Simulation summary

compound  system  method  remark  thermodynamic charge-state transition energy (-1/-2) measured from the valence band top of 4H-SiC [eV]
Si vacancy near the SiO₂/4H-SiC(11̄00) interface  site bonded to 3 C + 1 O, 4H-SiC region, 1.0 Å from interface 1  r2SCAN  one site in one model; one charge is only metastable; the defect moves or rebonds away from this site; includes a wider rearrangement of the stack; its rebonding leaves an atom further out short of a bond; not converged with the cell's size; the same calculation in HSE06 missed its lab check  3.38